Computed values

1. D019 WIr3 in P63/mmc, Sb substituting for W, 25% Sb: r²SCAN electronic DOS in a window of about ±0.4 eV centered on the Fermi energy 0.523 states/eV per atom
2. YGaGe in P3m1: LAK electronic DOS in a window of about ±0.4 eV centered on the Fermi energy 0.174 states/eV per atom
3. GdPd2Ga2Si in Cmmm: PBEsol+SOC electronic DOS in a window of about ±0.4 eV centered on the Fermi energy 0.471 states/eV per atom, maximum local spin moment 6.740 Bohr magnetons, largest single-atom μ_orb (magnitude) 0.062 Bohr magnetons, energy of mixing ΔE_mix (reference states: GdPd2Ga3 and GdPd2Si3, both in space group P6/mmm) -21.58 meV atom⁻¹
4. antiperovskite Cr3GaN in Pm-3m, P substituting for N, 1 in 8: mBEEF electronic DOS in a window of about ±0.4 eV centered on the Fermi energy 0.879 states/eV per atom
5. Zr4AlC3 in P63/mmc: PBEsol electronic DOS in a window of about ±0.4 eV centered on the Fermi energy 0.273 states/eV per atom
6. Ca2HfPt4Ga3 in P-4m2, neutral Hf(Pt) (site 1 of 3), simulation box of 30 atoms: PBEsol electronic DOS in a window of about ±0.4 eV centered on the Fermi energy 0.549 states/eV per atom
7. Ti4Zr2C5 in R-3m, neutral Zr(Ti) (site 1 of 2), simulation box of 33 atoms: HSE06 electronic DOS in a window of about ±0.4 eV centered on the Fermi energy 0.372 states/eV per atom
8. Sn5BiSe6 in C2/m, In substituting for Sn (site 3 of 3), 1 in 20: PBEsol electronic DOS in a window of about ±0.4 eV centered on the Fermi energy 0.284 states/eV per atom
9. In4Au3SnBi in P3m1, Cd(In) (site 2 of 4), 1 out of 16: r²SCAN electronic DOS in a window of about ±0.4 eV centered on the Fermi energy 0.346 states/eV per atom
10. W3B in Cmcm, neutral Vac(W) (11-fold site), simulation box of 24 atoms: BEEF-vdW electronic DOS in a window of about ±0.4 eV centered on the Fermi energy 0.539 states/eV per atom
11. Heusler Co2MnGa in Fm-3m: rVV10 electronic DOS in a window of about ±0.4 eV centered on the Fermi energy 0.737 states/eV per atom, spin polarization near the Fermi level 54.34 %, maximum local spin moment 2.632 Bohr magnetons [measured: ordered moment 3 μB (L21, for Mn)]
12. YPt2Cu in P4/mmm, Ni(Pt), 1 out of 16: PBEsol electronic DOS in a window of about ±0.4 eV centered on the Fermi energy 0.176 states/eV per atom